First-principles data

Compound; Space group; System; Functional; Remark; Workfunction [eV]
YbNiGa(001); Pnma; film thickness 11.0 Å; SOGGA; -; 2.63
LaTaSi3; -; (11-20) film, about 9 Å thick (on the ordered crystal's own axes), with Sn for the outermost Si; N12; -; 3.82
Zr2RhAu6(001); C2/m; film thickness 12.5 Å; DFT-PBEsol; -; 4.71
Fe2PdNi6; -; thin (001)-oriented layer, ~7 Å thick, indexed on the ordered crystal's axes, outermost Ni replaced by Pt; SOGGA; -; 4.86
CaFeNiSi2; I-4m2; (100) surface, 11.6 Å film; WC; -; 3.72
Y6SiTe3S2; C2/m; (100) surface, 10.0 Å film; N12; -; 2.54
HfTaS3Se; -; point defect Nb_{Ta} in a sheet, 1/6 substitution; DFT-PBEsol; doubtful; 5.20
RuNi4Ga5(110); P4/mmm; film thickness 6.2 Å; DFT-HSE06; -; 4.81
ordered Hf0.5Ti0.5TaSe4; -; point defect Br_{Se} (site 1 of 8) in a sheet, 1/32 substitution; DFT-HSE06; -; 5.22
Zr2Rh2Ag(100); P4/mbm; film thickness 7.5 Å; DFT-PBEsol; -; 3.70
CaRuNiGa2; I-4m2; (100) surface, 6.2 Å film; DFT-PBEsol; -; 4.01
CoNiAs(10-10); P-62m; film thickness 15.6 Å; SG4; -; 4.68
Y2PdGa(110); P4/mmm; film thickness 9.9 Å; N12; -; 3.12
IrPtGe2(010); P21/m; film thickness 3.7 Å; v2-sregTM; -; 4.85
Ta4CN; C2/m; (010) surface, 9.3 Å film; DFT-r2SCAN; -; 3.66
Mo3Co3Al2(10-10); R32; film thickness 10.0 Å; DFT-HSE06; -; 4.53
ZrTaC; -; thin (110)-oriented layer, ca. 9 Å thick, in the ordered crystal's own setting; N12; -; 2.65
SrSn5; Immm; (010) surface, 13.9 Å film; DFT-PBEsol; doubtful: the k-mesh, or the interpolation on it, may be too coarse; 3.93
TaTe2; P-6m2; 2D form, 4 monolayers; r²SCAN+D3(BJ); doubtful: the cells may differ in a second way, such as a distortion that only some of them made, so their differences needn't come from the stated change; 5.08
Ti3Nb(010); Amm2; film thickness 6.3 Å; DFT-r2SCAN; -; 3.33
Sr3Ga4; Immm; (010) surface, 7.1 Å film; DFT-HSE06; -; 3.15
NbRu3; P63/mmc; (0001) surface, 8.7 Å film; rev-vdW-DF2; -; 4.86
Au3Cu; Pm-3m; (311) surface, 7.2 Å film; WC; -; 4.82
ScIrGa(001); Pnma; film thickness 15.0 Å; DFT-r2SCAN; -; 4.50